Compound, Method, Remark, "Total-energy difference, adatom at the base of the step minus adatom on the terrace [eV]"
"single Cu adatom at an In-substituted B-type step of Cu(111), with every second edge atom replaced by In", r2SCAN+rVV10, "the adatom is metastable, as it's lower once it enters or rearranges the surface; the added element's arrangement is assumed", -0.638